DFT results

When orthorhombic Lu<sub>2</sub>Ni<sub>2</sub>In in Cmmm, No. 65 is calculated with r²SCAN, the enthalpy of formation is -0.6 eV/atom.
When orthorhombic Ra<sub>2</sub>ZnAs<sub>2</sub> in Ibam, No. 72 is calculated with r²SCAN+rVV10, the enthalpy of formation is -1.0 eV/atom.